Computed values

Task: estimate the transition-state theory on r2SCAN+rVV10 (no better than guessing on published processes) result for the initial uptake of tricarbonyl(cycloheptatriene)molybdenum after the inhibitor acetylacetone (enol) (100 Pa; a layer with a one-molecule gap in each cell wherever it stays) on bare Mo(110) versus amorphous Si3N4 with 4.3 NH2 and 4.3 NH per nm² (precursor at 10 Pa) (remark: this method missed its lab check on sticking probabilities; first steps on ideal surfaces, not a film's selectivity; one patch of a glass that a learned potential made; the limits are for a further step that takes 1 s or no time; the slab has a lower form; this approach missed its lab check on selectivity; uptake on Mo(110) is rough).
Answer: lower bound on the uptake rate on Mo(110) relative to that on Si3N4 at 150 °C, as log10 8.0, lower bound on the uptake rate on Mo(110) relative to that on Si3N4 at 250 °C, as log10 3.5, lower bound on the uptake rate on Mo(110) relative to that on Si3N4 at 350 °C, as log10 0.5, upper limit of the common logarithm of the uptake rate on Mo(110) divided by that on Si3N4, 150 °C 13.5, upper limit of the common logarithm of the uptake rate on Mo(110) divided by that on Si3N4, 250 °C 12.0 and upper limit of the common logarithm of the uptake rate on Mo(110) divided by that on Si3N4, 350 °C 11.0